{"formula": "2H-germanium", "case": "neutral Ge self-interstitial (Geᵢ), 48-atom cell", "xc": "HSE06 hybrid DFT", "remark": "doubtful", "net magnetic moment of the simulation cell (spin only) [μB]": 0.068}
{"formula": "gallium monosulfide (GaS)", "case": "neutral Ga on the S site (Ga_S) in a sheet, 36-atom cell", "xc": "r2SCAN+rVV10", "remark": "doubtful", "net magnetic moment of the simulation cell (spin only) [μB]": 1}